First-principles data

Formula, Space group, Functional, Heat of formation [eV per atom]
AgTeSe4, P2/c, GGA-PBEsol, 0.08